Formula & Symmetry & Case & Method & Remark & Total spin moment m$_{s}$ of the cell [μB] & Largest on-site spin moment [μB] & Magnitude of the largest atomic orbital magnetic moment [μB] \\
\hline
1T-Se$_{2}$Sn & P-3m1, no. 164 & vanadium-on-Sn substitution, 11.1% V substitution & r²SCAN+SOC & doubtful: the moment doesn't fit the electron count, so bands are partly filled on this k-mesh & 1.154 & 1.578 & 0.018 \\